Calculations on NbPdZn2 (space group P4/mmm) with r2SCAN meta-GGA yield an average net Bader charge per Nb atom of 0.60 e, an average net Bader charge per Pd atom of -0.52 e and an average net Bader charge per Zn atom of -0.04 e.